Au2SnInSb [No. 156]
functional: DFT-PBEsol
calculated electronic band gap: 0.00 eV

In3B4P4As3 [No. 160]
functional: HSE12s
calculated electronic band gap: 0.00 eV

AgGaC4N4 [P-43m]
functional: DFT-HSE06
calculated electronic band gap: 5.75 eV

TiTa5 [No. 10]
functional: DFT-HSE06
calculated electronic band gap: 0.00 eV